First-principles data

Compound, Symmetry, Case, Functional, Result
rock-salt HfN, Fm-3m, +1% biaxial strain in the (001) plane, rSCAN, mean density of states in a window of roughly ±0.2 eV centred on E_F 0.289 states/eV per atom; mean magnitude of the group velocity on the Fermi surface 11.25 10⁵ m/s
WO3, P4/nmm, -, DFT-PBEsol, elastic stiffness c33 240.1 GPa; elastic stiffness c44 60.79 GPa